Simulation summary

α-cristobalite SiO2(101) at a hydroxyl coverage of 4.9 nm⁻² (one OH per silanol Si), reaction O-SiH3* + AcOH → O-SiH2(OAc)* + H2 (co-reactant's ligand exchange; following O-H* + SiH3(NiPr2) → O-SiH3* + HNiPr2; the grafted Si is bonded to one O of the surface), simulation box cross-sectional area: 1.63 nm2 by rev-vdW-DF2//r2SCAN+rVV10 (remark: r2SCAN+rVV10 missed its lab check on barriers) → barrier height ΔE‡ referenced to the adsorbed reactant state 1.06 eV, TS energy relative to isolated reactants 0.24 eV, transition-state energy relative to the adsorbed products 1.37 eV